{"compound": "2H-MoSe2", "space_group": "P63/mmc", "system": "Sr on Mo's site", "method": "DD-RSH-CAM", "remark": "a further charge may be stable", "max. stable charge state q [e]": 0.00}